Computed values

Re₃Ru₅ in P6̄m2 | r2SCAN | mass density: 15.84 g/cm^3 | average nearest-neighbour interatomic distance: 2.657 Å | length of lattice vector a: 2.730 Å | c lattice constant: 17.28 Å | Re-site bond length averaged over the 12 nearest neighbours: 2.703 Å
Al2PSb in R3m, +1.2% biaxial strain in the (0001) plane | HSE06 | computed lowest direct bandgap: 1.012 eV
VGeAs in I4mm | SCAN | volume: 14.4 Å^3/atom
RbNaMg2Bi2 in P4mm | WC (remark: doubtful: it includes the strain energy of another functional's geometry) | formation energy from the elements: -0.45 eV atom⁻¹
Sc₃AlSi₂ in Immm, +2.25% shear strain between [100] and [010] | SevenNet-0 (machine-learned potential) (remark: without LO-TO splitting) | highest Γ-point phonon frequency: 323 cm^-1
NbRuSi in I4mm | PET-OMat-S (machine-learned potential) (remark: without LO-TO splitting) | highest Γ-point phonon frequency: 363 cm^-1
Ga₂In₂BN₅ in Imm2 | PBEsol (remark: doubtful) | one-third of the trace of the high-frequency dielectric tensor: 7.420 | orientationally averaged refractive index in the long-wavelength limit: 2.724
half-Heusler ZrPdGe in F4̄3m | LDA | effective mass of electrons: 0.69 m0
In2Ga2PSb3 in Cm, at 1.5 GPa | r²SCAN+D3(BJ) | volume: 28.3 Å^3/atom
ZnSnSe₃ in R3̄ | TASK | reciprocal of the direction-averaged inverse hole effective mass: 0.446 m0
La2BiSb in P4/mmm | HSE06 | computed E_gap: 0.00 eV
Sr₂AsCl in R3̄m, +2% biaxial strain in the (0001) plane | SevenNet-l3i5 (machine-learned potential) | E_strain: 3.988 meV per atom | average in-plane stress (tensile positive): 0.995 GPa